Calculated properties

When a freestanding sheet of nickel monotelluride in R-3m, No. 166 (3 layers) is calculated with DFT-LDA, the average DOS within approximately ±0.2 eV of the Fermi level is 0.677 states/eV per atom.
When the (0001) surface of Li3Al2 in R-3m (4.7 Å film) is calculated with r²SCAN, the average DOS within approximately ±0.2 eV of the Fermi level is 0.560 states/eV per atom.
When a (11-20)-cut slab of strontium disilicide (about 10 Å thick, with La for the outermost Sr) is calculated with GGA-PBEsol, the average DOS within approximately ±0.2 eV of the Fermi level is 0.415 states/eV per atom.
We ran GGA-PBE on a (100)-oriented surface of As1 Fe2 Ga1 in P21, No. 4 (9.1 Å film) (remark: doubtful) and found that its average DOS within approximately ±0.2 eV of the Fermi level is 1.427 states/eV per atom.
We ran r²SCAN on a (101)-oriented surface of Fe1 Zr2 in I4/mcm, No. 140 (10.4 Å film) and found that its average DOS within approximately ±0.2 eV of the Fermi level is 1.045 states/eV per atom.
We ran DFT-LDA on the (110) surface of Mo in Im-3m (20.1 Å film) and found that its average DOS within approximately ±0.2 eV of the Fermi level is 0.775 states/eV per atom.
When CoCuSi2 in Pmc21 is calculated with GGA-PBEsol, the average DOS within approximately ±0.2 eV of the Fermi level is 0.305 states/eV per atom.
When vanadium(IV) selenide in P-3m1, No. 164 is calculated with LDA (VWN) (remark: not the ground state), the average DOS within approximately ±0.2 eV of the Fermi level is 0.795 states/eV per atom, the average vF is 3.084 10⁵ m/s and the highest spin moment of any atom is 0.000 Bohr magnetons.
We ran GGA-PBE on 4H hexagonal metallic silver and found that its average DOS within approximately ±0.2 eV of the Fermi level is 0.276 states/eV per atom and its average vF is 13.71 10⁵ m/s.
We ran GGA-PBE on the (001) surface of NbH in I4/mmm (9.8 Å film) and found that its average DOS within approximately ±0.2 eV of the Fermi level is 0.952 states/eV per atom.
We ran r²SCAN on a (100)-oriented surface of Ag1 Co2 Cu4 in C2/m, No. 12 (10.5 Å film) and found that its average DOS within approximately ±0.2 eV of the Fermi level is 0.627 states/eV per atom, its spin polarization P close to the Fermi level is -52.81 % and its highest spin moment of any atom is 2.004 Bohr magnetons.
When Ag3 Zn1 in P63/mmc, No. 194 is calculated with r2SCAN+D4, the average DOS within approximately ±0.2 eV of the Fermi level is 0.249 states/eV per atom.
We ran r²SCAN on a (110)-oriented surface of Ni1 Pt1 V1 in Pmmm, No. 47 (6.4 Å film) and found that its average DOS within approximately ±0.2 eV of the Fermi level is 0.716 states/eV per atom.
When a (110)-oriented surface of Ru2 Ta1 Ti1 in Fm-3m, No. 225 (8.8 Å film) is calculated with LDA (VWN) (remark: doubtful), the average DOS within approximately ±0.2 eV of the Fermi level is 0.731 states/eV per atom.
When the (11-20) surface of Ti2NP in R-3m (7.9 Å film) is calculated with GGA-PBE, the average DOS within approximately ±0.2 eV of the Fermi level is 0.557 states/eV per atom.
We ran DFT-LDA on a (100)-oriented surface of Au3 Na2 in Immm, No. 71 (9.5 Å film) and found that its average DOS within approximately ±0.2 eV of the Fermi level is 0.193 states/eV per atom.